SOGGA11 run on ordered Hf0.5Zr0.5PdCuAl (No. 115), Ga_Al defect (site 1 of 2), sublattice concentration 1/8 finished: DOS within ~0.4 eV of E_F = 0.411 states/eV per atom
HISS run on Fe2Pd5 (No. 15) finished: DOS within ~0.4 eV of E_F = 0.254 states/eV per atom, spin polarization near the Fermi level = -27.71 %, largest atomic spin magnetic moment = 3.602 μ_B
DFT (r2SCAN) run on Au4Zn3In (No. 51) (remark: doubtful) finished: DOS within ~0.4 eV of E_F = 0.226 states/eV per atom
HSE12s run on Ge3C4 (No. 8), Ga_Ge defect (site 4 of 6), sublattice concentration 1/18 finished: DOS within ~0.4 eV of E_F = 0.132 states/eV per atom
BEEF-vdW run on A15 chromium finished: DOS within ~0.4 eV of E_F = 0.893 states/eV per atom
BEEF-vdW run on tetragonal spinel CuRh2O4, Cl_O defect, sublattice concentration 1/16 finished: DOS within ~0.4 eV of E_F = 0.770 states/eV per atom, spin polarization near the Fermi level = -15.86 %, M_tot per cell = 2.283 μ_B, largest atomic spin magnetic moment = 0.239 μ_B
v2-sregTM run on Sr2PdAg (No. 123), Mg_Sr defect, sublattice concentration 1/16 finished: DOS within ~0.4 eV of E_F = 0.477 states/eV per atom
r²SCAN+SOC run on Hf4Ni3P8 (No. 115) finished: DOS within ~0.4 eV of E_F = 0.388 states/eV per atom
r²SCAN+SOC run on La2Ir3PtSn4 (No. 115), neutral Va_Ir defect (5-fold site), 30-atom host supercell finished: DOS within ~0.4 eV of E_F = 0.617 states/eV per atom
DFT-PBEsol run on La2CoPdC (P4/mmm) finished: DOS within ~0.4 eV of E_F = 0.549 states/eV per atom
r²SCAN+rVV10 run on ScHfPt (Pnma), Ni substituting for Pt, 1 in 8 finished: DOS within ~0.4 eV of E_F = 0.634 states/eV per atom
vdW-DF2 run on MnCuPt8Pd6 (No. 65) finished: DOS within ~0.4 eV of E_F = 1.155 states/eV per atom, spin polarization near the Fermi level = 7.55 %, largest atomic spin magnetic moment = 3.506 μ_B
hybrid DFT (HSE06) run on In9Ga2Sn (No. 47), neutral Va_In defect (site 6 of 6), 24-atom host supercell finished: DOS within ~0.4 eV of E_F = 0.409 states/eV per atom
DFT-PBEsol run on sodium zinc antimonide (NaZnSb) (No. 129), neutral Na_i defect, (001)-oriented, in-plane biaxial strain of -1.5%, supercell size 24 atoms finished: DOS within ~0.4 eV of E_F = 0.165 states/eV per atom
DFT-PBEsol run on Hf4NbC2N3 (C2/m), neutral N vacancy (next to 4 Hf and 2 Nb), 30-atom cell finished: DOS within ~0.4 eV of E_F = 0.301 states/eV per atom
rVV10 run on TaMo3S7Te (No. 156) finished: DOS within ~0.4 eV of E_F = 0.260 states/eV per atom
optPBE-vdW run on Hf4GeSi (P4/mcc), Zr substituting for Hf, 1 in 16 finished: DOS within ~0.4 eV of E_F = 0.470 states/eV per atom
hybrid DFT (HSE06) run on Mg2FeCo3 (R-3m), Ga substituting for Co, 1 in 12 finished: DOS within ~0.4 eV of E_F = 0.272 states/eV per atom, spin polarization near the Fermi level = -1.20 %, largest atomic spin magnetic moment = 3.358 μ_B
TM run on NbCrTe5 (No. 11) finished: DOS within ~0.4 eV of E_F = 0.294 states/eV per atom, spin polarization near the Fermi level = 23.21 %, largest atomic spin magnetic moment = 2.925 μ_B
hybrid DFT (HSE06) run on Ba8Cu5AuZn2 (No. 42) finished: DOS within ~0.4 eV of E_F = 0.634 states/eV per atom, energy relative to the composition-weighted average of Ba4Au3Zn and Ba4Cu3Zn in their Pmm2 forms = -0.958 meV per atom
HSEsol run on Cu3Zn (C2/m), neutral Cu vacancy (site 1 of 3), 32-atom cell finished: DOS within ~0.4 eV of E_F = 0.204 states/eV per atom
hybrid DFT (HSE06) run on Sc6IrAg5 (No. 71) finished: DOS within ~0.4 eV of E_F = 0.562 states/eV per atom
hybrid DFT (HSE06) run on Mg4RhGa (I4/mcm) finished: DOS within ~0.4 eV of E_F = 0.311 states/eV per atom
optB88-vdW run on Y2Zn4GaAl3 (P-4m2), neutral Y interstitial, 30-atom cell finished: DOS within ~0.4 eV of E_F = 0.326 states/eV per atom
hybrid DFT (HSE06) run on TiPtAu7 (No. 44) finished: DOS within ~0.4 eV of E_F = 0.440 states/eV per atom, energy relative to the composition-weighted average of TiPt8 and TiAu8 in their I4/mmm forms = 7.459 meV per atom
DFT-PBEsol run on Zr2Ta2WC5 (No. 8), Al_Zr defect (site 2 of 2), sublattice concentration 1/6 finished: DOS within ~0.4 eV of E_F = 0.280 states/eV per atom
DFT-PBEsol run on Mg4CoIr3Sn4 (No. 121) finished: DOS within ~0.4 eV of E_F = 0.468 states/eV per atom, G_VRH = 32.01 GPa, Young's modulus (Voigt–Reuss–Hill average) = 86.00 GPa, maximum phonon frequency at Γ (simulation cell) = 278.7 1/cm, energy relative to the composition-weighted average of MgCoSn and MgIrSn in their P4/nmm forms = 3.610 meV per atom, Hill-averaged Poisson ratio = 0.343
hybrid DFT (HSE06) run on Au2Cu8Ge (No. 12) finished: DOS within ~0.4 eV of E_F = 0.238 states/eV per atom
DFT (LDA) run on CaIn2SnTe4 (No. 10), neutral Ca_i defect, 32-atom host supercell finished: DOS within ~0.4 eV of E_F = 0.379 states/eV per atom
DFT (r2SCAN) run on ScTiN (Pnma) finished: DOS within ~0.4 eV of E_F = 0.726 states/eV per atom
DFT-PBEsol run on CrIr3 (No. 59), neutral Va_Ir defect (site 2 of 2), 32-atom host supercell finished: DOS within ~0.4 eV of E_F = 0.900 states/eV per atom
optB86b-vdW run on Rh2CoAl4 (P4/mmm), neutral Al vacancy, 28-atom cell finished: DOS within ~0.4 eV of E_F = 0.409 states/eV per atom